{"compound": "methylated amorphous SiO2 (a model of SiOCH), with 2.8 Si-CH3 and 1.4 OH per nm²", "system": "tricarbonyl(trimethylenemethane)ruthenium adsorbed on a full inhibitor layer of octylphosphonic acid (bound by OctPO3H2 + OH* → PC8H18O3* + H2O; 0.7 per nm²), 1.45 nm² cell", "method": "transition-state theory on HSE06-D3(BJ)//r2SCAN+rVV10", "remark": "not checked against measurements; one patch of a glass that a learned potential made; the slab may have a lower form; with estimated vibrations", "Arrhenius activation energy of molecular desorption at 250 °C [eV]": 0.61, "log10 of the rate coefficient for molecular desorption in s⁻¹ at 150 °C": 10.3, "log10 of the rate coefficient for molecular desorption in s⁻¹ at 250 °C": 11.7, "log10 of the rate coefficient for molecular desorption in s⁻¹ at 350 °C": 12.6}